crystal & system & method & remark & result \\
\hline
reaction Hdmap* → dmap* + H* on Al-terminated Ni2Al3(10-11) & Hdmap: 1-dimethylamino-2-propanol, dmap: 1-dimethylamino-2-propoxide & harmonic transition-state theory on optB88-vdW//rev-vdW-DF2 & the same calculation in rev-vdW-DF2 missed its lab check on barriers & log10 of the forward rate coefficient in s⁻¹ at 200 °C 12.6; log10 of the forward rate coefficient in s⁻¹ at 300 °C 12.7; log10 of the forward rate coefficient in s⁻¹ at 400 °C 12.7; log10 of the reverse reaction rate per site in s⁻¹ at unit coverages and 300 °C -4.4; log10 of the probability of reaction per surface impingement from the gas at 300 °C 0.0 \\
reaction RuCl2(CO)3* → RuCl2(CO)2* + CO* on Ru/Si-terminated CsCl-type RuSi(110) precovered with 10.3 H per nm² & A = 0.97 nm² & harmonic transition-state theory on optB88-vdW//rev-vdW-DF2 & the same calculation in rev-vdW-DF2 missed its lab check on clean surfaces' barriers; may be too fast, as any rise to the separated fragments isn't counted & log10 of the forward rate coefficient in s⁻¹ at 200 °C 8.6; log10 of the forward rate coefficient in s⁻¹ at 300 °C 9.3; log10 of the forward rate coefficient in s⁻¹ at 400 °C 9.8; log10(s_r) at 300 °C, with s_r the reactive sticking coefficient without blocking by the layer 0.0 \\
scission of Al(CH3)2Br* into Al(CH3)Br* and CH3* on Al-terminated ZrAl3 (110) in the D0₂₃ (ZrAl3-type) structure & - & harmonic transition-state theory on r2SCAN+rVV10//rev-vdW-DF2 & the same calculation in rev-vdW-DF2 missed its lab check on barriers; no saddle, as the path falls straight to the products & log10 of the forward rate coefficient in s⁻¹ at 200 °C 12.9; log10 of the forward rate coefficient in s⁻¹ at 300 °C 12.9; log10 of the forward rate coefficient in s⁻¹ at 400 °C 12.9; log10 of the reverse reaction rate per site in s⁻¹ at unit coverages and 300 °C 12.1; log10 of the probability of reaction per surface impingement from the gas at 300 °C 0.0 \\
Si3H8* + Cl* → SiH3SiH2SiH2* + HCl* on Si-terminated CoSi2(111) with a Cl precoverage of 9.0 per nm² & A = 1.12 nm² & harmonic transition-state theory on optB88-vdW//rev-vdW-DF2 & the same calculation in rev-vdW-DF2 missed its lab check on clean surfaces' barriers; the surface itself rearranges; the layer rearranges into a higher form than its reference, and a lower one may exist; the barrier may be too high, as the path starts above the reactants' lowest state; may include a further rebuilding of the surface; a lower path may have been missed; only an estimate, as no saddle converged & log₁₀(k_1/s⁻¹), forward step, per site with θ = 1 for each adsorbed reactant, T = 200 °C -29.2; log₁₀(k_1/s⁻¹), forward step, per site with θ = 1 for each adsorbed reactant, T = 300 °C -22.1; log₁₀(k_1/s⁻¹), forward step, per site with θ = 1 for each adsorbed reactant, T = 400 °C -17.2; log10 of the reverse reaction rate per site in s⁻¹ at unit coverages and 300 °C -14.5 \\
reaction of 1,3-cyclohexadiene (chd*) to cyclo[CH2CHCHCHCHCH]* + H* on C6H6-covered Mo(110) with 1.7 C6H6 per nm² & 1.75 nm² cell, chd: 1,3-cyclohexadiene & harmonic transition-state theory on r2SCAN+rVV10//rev-vdW-DF2 & the same calculation in rev-vdW-DF2 missed its lab check on clean surfaces' barriers; may be too fast, as any rise to the separated fragments isn't counted & log10 of the forward rate coefficient in s⁻¹ at 200 °C 10.3; log10 of the forward rate coefficient in s⁻¹ at 300 °C 10.8; log10 of the forward rate coefficient in s⁻¹ at 400 °C 11.2 \\
I elimination from adsorbed cyclo[CH(SiI3)CHCHCHCH] to adsorbed cyclo[CH(SiI2)CHCHCHCH] plus adsorbed I on the Si-terminated Mo5Si3(110) surface & - & harmonic transition-state theory on rev-vdW-DF2 & this method missed its lab check on barriers; an earlier saddle may be higher & log10 of the forward rate coefficient in s⁻¹ at 200 °C 8.7; log10 of the forward rate coefficient in s⁻¹ at 300 °C 9.5; log10 of the forward rate coefficient in s⁻¹ at 400 °C 10.1; log10 of the reverse reaction rate per site in s⁻¹ at unit coverages and 300 °C -7.1; log10 of the probability of reaction per surface impingement from the gas at 300 °C 0.0 \\
SiF(CH3)3* → SiF(CH3)2* + CH3* on Pt(111) & - & harmonic transition-state theory on rev-vdW-DF2 & this method missed its lab check on barriers & log10 of the forward rate coefficient in s⁻¹ at 200 °C 1.2; log10 of the forward rate coefficient in s⁻¹ at 300 °C 3.0; log10 of the forward rate coefficient in s⁻¹ at 400 °C 4.3; log10 of the reverse reaction rate per site in s⁻¹ at unit coverages and 300 °C -5.1; log10 of the probability of reaction per surface impingement from the gas at 300 °C -8.3 \\
the reaction SiH3Cl* → SiH2Cl* + H* on Si-terminated PtSi(011) (axes b < a < c) precovered with 15.8 Si per nm² & 1.58 nm² cell & harmonic transition-state theory on optB88-vdW//rev-vdW-DF2 & the same calculation in rev-vdW-DF2 missed its lab check on clean surfaces' barriers; the search may have missed a lower arrangement of the layer & log10 of the forward rate coefficient in s⁻¹ at 200 °C 5.7; log10 of the forward rate coefficient in s⁻¹ at 300 °C 6.7; log10 of the forward rate coefficient in s⁻¹ at 400 °C 7.4; log10 of the probability of reaction per surface impingement from the gas at 300 °C -4.6 \\
reaction AlCl2* + CuCl* → AlCl3* + Cu* on Al/Cu-terminated η2-CuAl(001) (axes b < c < a) & - & harmonic transition-state theory on rev-vdW-DF2 & this method missed its lab check on barriers; the saddle is only one stage's, and another may be higher; DFT didn't follow the whole path & log₁₀(k_1/s⁻¹), forward step, per site with θ = 1 for each adsorbed reactant, T = 200 °C 9.9; log₁₀(k_1/s⁻¹), forward step, per site with θ = 1 for each adsorbed reactant, T = 300 °C 10.4; log₁₀(k_1/s⁻¹), forward step, per site with θ = 1 for each adsorbed reactant, T = 400 °C 10.7; log10 of the reverse reaction rate per site in s⁻¹ at unit coverages and 300 °C 10.9 \\
reaction Ni(dmap)* + H* → Ni* + Hdmap* on Ni/Si-terminated NiSi(010) (axes b < a < c) & Hdmap: 1-dimethylamino-2-propanol, dmap: 1-dimethylamino-2-propoxide & harmonic transition-state theory on r2SCAN+rVV10//rev-vdW-DF2 & the same calculation in rev-vdW-DF2 missed its lab check on barriers; only an estimate, as no saddle converged & log₁₀(k_1/s⁻¹), forward step, per site with θ = 1 for each adsorbed reactant, T = 200 °C -8.5; log₁₀(k_1/s⁻¹), forward step, per site with θ = 1 for each adsorbed reactant, T = 300 °C -4.6; log₁₀(k_1/s⁻¹), forward step, per site with θ = 1 for each adsorbed reactant, T = 400 °C -1.9; log10 of the reverse reaction rate per site in s⁻¹ at unit coverages and 300 °C 10.9 \\
the reaction (Cp)* → CHCHCHCHCH* on Rh(100) & - & harmonic transition-state theory on rev-vdW-DF2 & this method missed its lab check on barriers & log10 of the forward rate coefficient in s⁻¹ at 200 °C 2.1; log10 of the forward rate coefficient in s⁻¹ at 300 °C 3.9; log10 of the forward rate coefficient in s⁻¹ at 400 °C 5.2; decadic logarithm of the backward rate coefficient in s⁻¹ at 300 °C 8.3 \\
the reaction Mo(C6H6)2* → Mo(C6H6)* + C6H6* on Si-terminated tetragonal MoSi2(112) precovered with 6.1 Cl per nm² & 1.65 nm² cell & harmonic transition-state theory on RPBE//rev-vdW-DF2 & the surface itself rearranges; includes a transfer of charge that depends on the cell, and is probably overstated; the barrier may be too high, as the path starts above the reactants' lowest state; the layer rearranges into a higher form than its reference, and a lower one may exist; the search may have missed a lower arrangement of the layer; may include a further rebuilding of the surface; only an estimate, as no saddle converged; may be too fast, as any rise to the separated fragments isn't counted & log10 of the forward rate coefficient in s⁻¹ at 200 °C -28.5; log10 of the forward rate coefficient in s⁻¹ at 300 °C -21.4; log10 of the forward rate coefficient in s⁻¹ at 400 °C -16.3 \\
reaction IrCp(CO)2* + O* → Ir(CO)2* + cyclo[CH(O)CHCHCHCH]* on Ir(100) & - & harmonic transition-state theory on optB88-vdW//rev-vdW-DF2 & the same calculation in rev-vdW-DF2 missed its lab check on barriers; an adsorbate's ring lies on the surface, and has nearly left its metal; a much lower path may exist & log₁₀(k_1/s⁻¹), forward step, per site with θ = 1 for each adsorbed reactant, T = 200 °C -1.8; log₁₀(k_1/s⁻¹), forward step, per site with θ = 1 for each adsorbed reactant, T = 300 °C 0.9; log₁₀(k_1/s⁻¹), forward step, per site with θ = 1 for each adsorbed reactant, T = 400 °C 2.9 \\
the reaction WO(C2H5)F3* + H* → WOF3* + C2H6* on W(110) & - & harmonic transition-state theory on rev-vdW-DF2 & this method missed its lab check on barriers & log₁₀(k_1/s⁻¹), forward step, per site with θ = 1 for each adsorbed reactant, T = 200 °C 0.9; log₁₀(k_1/s⁻¹), forward step, per site with θ = 1 for each adsorbed reactant, T = 300 °C 3.1; log₁₀(k_1/s⁻¹), forward step, per site with θ = 1 for each adsorbed reactant, T = 400 °C 4.7; log10 of the reverse reaction rate per site in s⁻¹ at unit coverages and 300 °C 0.1 \\
elementary step SiH3N(CH3)2* ⟶ N(CH3)2* + SiH3* on TaSi2(10-12) (Si termination) precovered with 7.9 CH3O/nm² & A = 1.53 nm² & harmonic transition-state theory on rev-vdW-DF2 & this method missed its lab check on clean surfaces' barriers; the surface itself rearranges; the layer rearranges into a lower form than its reference; an adsorbed state may be short-lived; it may split as it lands; the layer has a lower arrangement that the search missed; counts from the reactant's rearranged layer; the top may be too high, as its layer is in a higher form than the reactant's; the search may have missed a lower arrangement of the layer; may include a further rebuilding of the surface; only an estimate, as no saddle converged; may be too fast, as any rise to the separated fragments isn't counted & log10 of the forward rate coefficient in s⁻¹ at 200 °C -4.5; log10 of the forward rate coefficient in s⁻¹ at 300 °C -2.1; log10 of the forward rate coefficient in s⁻¹ at 400 °C -0.5 \\
dissociation of adsorbed cyclo[CH(SiH3)CHCHCHCH] into adsorbed Cp and SiH3 on the Si-terminated HfSi(210) surface (lattice parameters b < c < a) & - & harmonic transition-state theory on rev-vdW-DF2 & this method missed its lab check on barriers & log10 of the forward rate coefficient in s⁻¹ at 200 °C 9.0; log10 of the forward rate coefficient in s⁻¹ at 300 °C 9.8; log10 of the forward rate coefficient in s⁻¹ at 400 °C 10.4; log10 of the reverse reaction rate per site in s⁻¹ at unit coverages and 300 °C 4.1; log10 of the probability of reaction per surface impingement from the gas at 300 °C 0.0 \\
CH3OH(ads) → CH3(ads) + OH(ads) on O-covered Ru(10-15), initial O coverage 8.9 atoms nm⁻² & A = 1.35 nm² & harmonic transition-state theory on r2SCAN+rVV10//rev-vdW-DF2 & the same calculation in rev-vdW-DF2 missed its lab check on clean surfaces' barriers; the search may have missed a lower arrangement of the layer & log10 of the forward rate coefficient in s⁻¹ at 200 °C -6.6; log10 of the forward rate coefficient in s⁻¹ at 300 °C -3.1; log10 of the forward rate coefficient in s⁻¹ at 400 °C -0.6; log10(s_r) at 300 °C, with s_r the reactive sticking coefficient without blocking by the layer -9.0 \\
the reaction CH2CHCH2* → CH2CHCH* + H* on Ni-terminated δ-Ni2Si(100) (axes b < a < c) precovered with 11.5 Si per nm² & 1.05 nm² cell & harmonic transition-state theory on RPBE//rev-vdW-DF2 & the surface itself rearranges; the barrier may be too high, as the path starts above the reactants' lowest state & log10 of the forward rate coefficient in s⁻¹ at 200 °C -0.1; log10 of the forward rate coefficient in s⁻¹ at 300 °C 2.3; log10 of the forward rate coefficient in s⁻¹ at 400 °C 4.1 \\
surface reaction Ru(CH3C(CH)C(CH2)CH3)(CO)3(ads) → Ru(CO)3(ads) + CH3C(CH)C(CH2)CH3(ads) on RuAl(110) with mixed Al/Ru termination & - & harmonic transition-state theory on rev-vdW-DF2 & this method missed its lab check on barriers; the barrier may be far too high, as the path may not begin at the reactant's lowest pose & log10 of the forward rate coefficient in s⁻¹ at 200 °C 5.1; log10 of the forward rate coefficient in s⁻¹ at 300 °C 6.7; log10 of the forward rate coefficient in s⁻¹ at 400 °C 7.9; log10 of the reverse reaction rate per site in s⁻¹ at unit coverages and 300 °C 4.1 \\
splitting of SiBr2N(CH3)2* into N(CH3)2* and SiBr2* on the scandium/silicon-terminated (010) face of ScSi (c the shortest axis, b the longest) & - & harmonic transition-state theory on r2SCAN+rVV10//rev-vdW-DF2 & the same calculation in rev-vdW-DF2 missed its lab check on barriers; only an estimate, as no saddle converged; further bonds break past the saddle & log10 of the forward rate coefficient in s⁻¹ at 200 °C 5.6; log10 of the forward rate coefficient in s⁻¹ at 300 °C 6.9; log10 of the forward rate coefficient in s⁻¹ at 400 °C 7.9; log10 of the reverse reaction rate per site in s⁻¹ at unit coverages and 300 °C 0.5 \\
*WCl6 + *H → *WCl5 + *HCl on tetragonal WSi2(112), Si-terminated, with 7.2 H/nm² preadsorbed & A = 1.24 nm² & harmonic transition-state theory on r2SCAN+rVV10//rev-vdW-DF2 & the same calculation in rev-vdW-DF2 missed its lab check on clean surfaces' barriers; the layer rearranges into a higher form than its reference, and a lower one may exist; a ligand has nearly left the adsorbed molecule; may be too fast, as any rise to the separated fragments isn't counted & log₁₀(k_1/s⁻¹), forward step, per site with θ = 1 for each adsorbed reactant, T = 200 °C -9.9; log₁₀(k_1/s⁻¹), forward step, per site with θ = 1 for each adsorbed reactant, T = 300 °C -5.8; log₁₀(k_1/s⁻¹), forward step, per site with θ = 1 for each adsorbed reactant, T = 400 °C -2.9 \\
AlCl3(ads) → AlCl2(ads) + Cl(ads) on Al/Cu-terminated θ-CuAl2(101) & - & harmonic transition-state theory on optB88-vdW//rev-vdW-DF2 & the same calculation in rev-vdW-DF2 missed its lab check on barriers & log10 of the forward rate coefficient in s⁻¹ at 200 °C 12.1; log10 of the forward rate coefficient in s⁻¹ at 300 °C 12.3; log10 of the forward rate coefficient in s⁻¹ at 400 °C 12.3; log10 of the reverse reaction rate per site in s⁻¹ at unit coverages and 300 °C 12.6; log10 of the probability of reaction per surface impingement from the gas at 300 °C 0.0 \\
scission of surface-bound Hf(HF)NF2 into surface-bound HfNF2 and HF on the Hf/N termination of HfN(100) & - & harmonic transition-state theory on r2SCAN+rVV10//rev-vdW-DF2 & the same calculation in rev-vdW-DF2 missed its lab check on barriers; a reactant or product has no intact minimum & log10 of the forward rate coefficient in s⁻¹ at 200 °C 7.6; log10 of the forward rate coefficient in s⁻¹ at 300 °C 8.6; log10 of the forward rate coefficient in s⁻¹ at 400 °C 9.2 \\
fragmentation of surface-bound SiH3OCH3 into CH3O and SiH3 adsorbates on ZrSi2(021) (Si as the terminating layer, unit cell edges c < a < b) & - & harmonic transition-state theory on r2SCAN+rVV10//rev-vdW-DF2 & the same calculation in rev-vdW-DF2 missed its lab check on barriers & log10 of the forward rate coefficient in s⁻¹ at 200 °C 11.1; log10 of the forward rate coefficient in s⁻¹ at 300 °C 11.5; log10 of the forward rate coefficient in s⁻¹ at 400 °C 11.8; log10 of the reverse reaction rate per site in s⁻¹ at unit coverages and 300 °C -0.7; log10 of the probability of reaction per surface impingement from the gas at 300 °C 0.0 \\
reaction TaCp2* + H* → Ta(Cp)* + CpH* on N-terminated ε-TaN(10-11) & - & harmonic transition-state theory on optB88-vdW//rev-vdW-DF2 & the same calculation in rev-vdW-DF2 missed its lab check on barriers; the barrier may be far too high, as the path may not begin at the reactant's lowest pose & log₁₀(k_1/s⁻¹), forward step, per site with θ = 1 for each adsorbed reactant, T = 200 °C -18.9; log₁₀(k_1/s⁻¹), forward step, per site with θ = 1 for each adsorbed reactant, T = 300 °C -13.1; log₁₀(k_1/s⁻¹), forward step, per site with θ = 1 for each adsorbed reactant, T = 400 °C -9.0; log10 of the reverse reaction rate per site in s⁻¹ at unit coverages and 300 °C -10.1 \\
surface reaction MoCl4* → MoCl3* + Cl* on silicon-terminated Mo3Si(110) precovered with 7.4 CH3/nm² & A = 1.35 nm² & harmonic transition-state theory on rev-vdW-DF2 & this method missed its lab check on clean surfaces' barriers; the layer has a lower arrangement that the search missed; the layer rearranges into a higher form than its reference, and a lower one may exist; may be too fast, as any rise to the separated fragments isn't counted & log10 of the forward rate coefficient in s⁻¹ at 200 °C -1.5; log10 of the forward rate coefficient in s⁻¹ at 300 °C 0.3; log10 of the forward rate coefficient in s⁻¹ at 400 °C 1.6; log10(s_r) at 300 °C, with s_r the reactive sticking coefficient without blocking by the layer -13.4 \\
the reaction Ni(tmeda)Cl2* + AlI2* → Ni(tmeda)Cl* + AlClI2* on Al-terminated NiAl(100) & tmeda: tetramethylethylenediamine & harmonic transition-state theory on r2SCAN+rVV10//rev-vdW-DF2 & the same calculation in rev-vdW-DF2 missed its lab check on barriers; an adsorbate has partly split; the barrier may be far too high, as the path may not begin at the reactant's lowest pose; only an estimate, as no saddle converged; further bonds break past the saddle & log₁₀(k_1/s⁻¹), forward step, per site with θ = 1 for each adsorbed reactant, T = 200 °C 0.5; log₁₀(k_1/s⁻¹), forward step, per site with θ = 1 for each adsorbed reactant, T = 300 °C 2.7; log₁₀(k_1/s⁻¹), forward step, per site with θ = 1 for each adsorbed reactant, T = 400 °C 4.3 \\
the reaction CO* → C* + O* on Si/Ti-terminated C54-TiSi2(131) (axes a < b < c) & - & harmonic transition-state theory on r2SCAN+rVV10//rev-vdW-DF2 & the same calculation in rev-vdW-DF2 missed its lab check on barriers & log10 of the forward rate coefficient in s⁻¹ at 200 °C 1.8; log10 of the forward rate coefficient in s⁻¹ at 300 °C 3.7; log10 of the forward rate coefficient in s⁻¹ at 400 °C 5.1; log10 of the probability of reaction per surface impingement from the gas at 300 °C 0.0 \\